Simulation summary

At the rev-vdW-DF2 on r2SCAN+rVV10 geometries level, the reaction Si-O + HCl → Si-Cl + H-O of one molecule with one Si-O bond in organosilicate glass (SiCOH) with CH2 as a quarter of its bridges (modelled as Si32C16O48H32) (at the bond with the lowest transition state found) (remark: barely checked against measurements; the glass is a bond-switching model; probably about 0.2 eV too low, to judge by coupled cluster on molecules; the attacked bond doesn't fully break) shows an activation barrier (from the molecule's lowest state beside the bond) of 1.26 eV. According to ωB97M-V//r2SCAN+rVV10 with a CCSD(T) cluster correction, the reaction O-Sn(NMe2)3* + H2O → O-Sn(NMe2)2(OH)* + HNMe2 (co-reactant's ligand exchange; following O-H* + Sn(NMe2)4 → O-Sn(NMe2)3* + HNMe2; the grafted Sn is bonded to one O of the surface) on OH-terminated α-cristobalite SiO2(101), 4.9 single SiOH/nm² (1.63 nm² slab cell) (remark: r2SCAN+rVV10 missed its lab check on barriers; a barrierless path may exist; a lower path may exist) has an activation barrier (from the adsorbed state) of 0.40 eV, a transition-state energy (relative to the separated reactants) of -0.32 eV, a reverse barrier (from the adsorbed products) of 0.36 eV and an overall barrier (largest rise from any state to a later one, desorption included) of 0.74 eV. At the r2SCAN+rVV10 level, the reaction HfCp(OMe)3 → Hf(C5H5)(OMe)2* + OMe* (opening one of the surface's Si-Si bonds; HfCp(OMe)3 = (cyclopentadienyl)trimethoxohafnium) on Si(100)-(2×1), with one H on each dimer atom (1.18 nm² cell) (remark: this method missed its lab check on barriers; a lower path may exist) shows an activation barrier (from the adsorbed state) of 2.13 eV and a transition-state energy (relative to the separated reactants) of 1.58 eV. At the RPBE//r2SCAN+rVV10 level, the reaction SiMe3(NMe2) → C5H14NSi* + H* (by C-H scission; SiMe3(NMe2) = (dimethylamino)trimethylsilane) on Cu (111), bare (lateral cell area: 0.88 nm²) (remark: r2SCAN+rVV10 missed its lab check on barriers) shows an activation barrier (from the adsorbed state) of 0.61 eV and a transition-state energy (relative to the separated reactants) of 1.36 eV. According to rev-vdW-DF2//r2SCAN+rVV10, the reaction O-H* + MoOF4 → O-MoOF3* + HF on hydroxylated monoclinic ZrO2(-111), with 4.5 bridging OH per nm² (1.33 nm² cell) (remark: r2SCAN+rVV10 missed its lab check on barriers; a lower path may exist; includes a rearrangement of the surface) has an activation barrier (from the adsorbed state) of 0.75 eV. At the r2SCAN+rVV10 level, the reaction O-H* + SiPh(OMe)3 → O-SiPh(OMe)2* + MeOH (first ligand exchange) on hydroxylated α-Al2O3(0001) with 15.3 bridging OH/nm² (1.37 nm² slab cell) (remark: this method missed its lab check on barriers; a higher saddle may lie on the way) shows an activation barrier (from the adsorbed state) of 1.30 eV, a transition-state energy (relative to the separated reactants) of 0.16 eV, a reverse barrier (from the adsorbed products) of 1.48 eV and an overall barrier (largest rise from any state to a later one, desorption included) of 1.30 eV. At the rev-vdW-DF2//r2SCAN+rVV10 level, the reaction SiH4(g) + H* → SiH3* + H2(g) (exchange with a surface group; the molecule's H atom bonds to the surface group's H atom, and the rest of the molecule stays on the surface) at a surface N atom on H-precovered AlN(000-1) (θ_H = 0.75 ML, cell area 1.00 nm²) (remark: not checked against measurements) shows an activation barrier (from the adsorbed state) of 0.75 eV, a transition-state energy (relative to the separated reactants) of 0.42 eV, a reverse barrier (from the adsorbed products) of 0.80 eV and an overall barrier (largest rise from any state to a later one, desorption included) of 0.75 eV. According to rev-vdW-DF2//r2SCAN+rVV10, the reaction Ru(tmm)(CO)3 → Ru(tmm)(CO)2* + CO* (Ru(tmm)(CO)3 = tricarbonyl(trimethylenemethane)ruthenium) at a full inhibitor layer of CF3COOH (bound by CF3COOH → C2O2F3* + ½ H2; 5.6 per nm²), less one molecule per cell, on clean TiN(100) (lateral cell area: 1.78 nm²) (remark: not checked against measurements; from a constrained structure, not a true saddle; its electronic state is in doubt) has an activation barrier (from the adsorbed state) of 1.40 eV.